Calculations on a Ga atom (bonded to 5 O; 3.98 Å from the defect) at interstitial H (charge -1; as H on metal; nearest metals Zn at 1.6 Å, In at 1.9 Å, Zn at 2.6 Å, Ga at 3.0 Å and In at 3.3 Å) in a-InGaZnO4 with r²SCAN (remark: such values missed their lab check; a learned potential made the glass; usually not the lowest form at this charge; the sign means little, as η is near 1) yield a ⁷¹Ga quadrupole coupling C_Q (eQV_zz/h) of -13.3 MHz and an asymmetry parameter η of the electric field gradient tensor of 0.90.